| Compound | Space group | Method | Mean atomic volume [Å³/atom] |
|---|---|---|---|
| TiCr2MnO8 | Cm | r2SCAN meta-GGA | 11 |